With r2SCAN meta-GGA, we obtain for CaBiO₃ (Pnma) a volume-specific absorption cross-section σ_abs/V of a small sphere in H₂O (400–700 nm) of 13 μm²/μm³ and a volume-specific absorption cross-section σ_abs/V of a small sphere in H₂O (700–1350 nm) of 13 μm²/μm³.
With r2SCAN meta-GGA, we obtain for Ni₂Ir (Immm) a volume-specific absorption cross-section σ_abs/V of a small sphere in H₂O (400–700 nm) of 10 μm²/μm³ and a volume-specific absorption cross-section σ_abs/V of a small sphere in H₂O (700–1350 nm) of 2.7 μm²/μm³.
Calculations on ZnIn₂Ga₂ (P4/mbm) with r2SCAN meta-GGA yield a volume-specific absorption cross-section σ_abs/V of a small sphere in H₂O (400–700 nm) of 4.0 μm²/μm³ and a volume-specific absorption cross-section σ_abs/V of a small sphere in H₂O (700–1350 nm) of 0.98 μm²/μm³.
Calculations on NbPd₄Au₃ (I4/mmm) with r2SCAN meta-GGA yield a volume-specific absorption cross-section σ_abs/V of a small sphere in H₂O (400–700 nm) of 11 μm²/μm³ and a volume-specific absorption cross-section σ_abs/V of a small sphere in H₂O (700–1350 nm) of 2.6 μm²/μm³.
With r2SCAN+rVV10, we obtain for SrZn3Sb3 (P63/m) a volume-specific absorption cross-section σ_abs/V of a small sphere in H₂O (400–700 nm) of 6.6 μm²/μm³ and a volume-specific absorption cross-section σ_abs/V of a small sphere in H₂O (700–1350 nm) of 8.8 μm²/μm³.
With r2SCAN meta-GGA, we obtain for Pt₆CuZn₅ (Immm) a volume-specific absorption cross-section σ_abs/V of a small sphere in H₂O (400–700 nm) of 19 μm²/μm³ and a volume-specific absorption cross-section σ_abs/V of a small sphere in H₂O (700–1350 nm) of 5.7 μm²/μm³.
With r2SCAN meta-GGA, we obtain for Sc₂Rh₅B₄ (Fmmm) a volume-specific absorption cross-section σ_abs/V of a small sphere in H₂O (400–700 nm) of 16 μm²/μm³ and a volume-specific absorption cross-section σ_abs/V of a small sphere in H₂O (700–1350 nm) of 4.4 μm²/μm³.
With r2SCAN meta-GGA, we obtain for Zr₂Rh₅Si (Pbam) a volume-specific absorption cross-section σ_abs/V of a small sphere in H₂O (400–700 nm) of 8.5 μm²/μm³ and a volume-specific absorption cross-section σ_abs/V of a small sphere in H₂O (700–1350 nm) of 3.4 μm²/μm³.